First-principles data

the gas-phase ligand exchange TiBr4 + Al(C2H5)3 → Ti(C2H5)Br3 + Al(C2H5)2Br by ωB97X-D3(BJ) → r(Ti–C) for the bond formed in the first product 2.01 Å, MBO(Ti–C) for the new bond in the first product 1.17, Ti Hirshfeld charge (first product) 0.36 e, newly formed Al–Br bond distance in product 2 2.27 Å, Al-Br Mayer BO (bond formed, product 2) 1.12, Hirshfeld charge on Al in the second product 0.54 e
the aqueous cleavage of the Ga-P bond of Ga(OH)2(H2O)-PH2 (a cluster model of GaP) by H3PO4, 3 further explicit waters, etchant at 1 mol/L, a path on which the metal first binds the new group by B3LYP-D4/C-PCM (remark: this method missed its lab check; the metal has fewer neighbors than in many solids, so may react far more easily than its film; the metal may hold too few waters; ωB97M-V's barriers on metals are below measured ones) → free energy rise between the two structures that determine the ωB97M-V barrier (25 °C) 60.5 kJ mol⁻¹
uncovered (0001) face of cobalt, surface Co atom (bonded to H and 9 Co, and to 2 B of the adsorbate; level with the adsorbate-free surface's top heavy atom) beside reacted B2H6 (split into B2H5 (on Co) and H (on Co)), coverage 1.19 per nm² by PBEsol ΔSCF on r2SCAN+rVV10 geometries (remark: its lab check passed, but had no case like this; other products may be lower; about the mean of a spin-split line) → Co 2p3/2 BE shift from the substrate signal 0.06 eV
rutile TiO2 (space group P42/mnm), Al on Ti's site, charge +1, spin 1, about Cs symmetry, nucleus: Al with 6 O at 1.87 to 1.95 Å, part of the defect, 1.95 Å from the atom with the most spin by HSE (remark: the isotropic part lacks core polarization) → aluminum-27 A-tensor principal value closest to zero -18.3 MHz, principal ²⁷Al hyperfine coupling of second-largest magnitude -19.2 MHz, aluminum-27 A-tensor principal value with the largest magnitude -20.5 MHz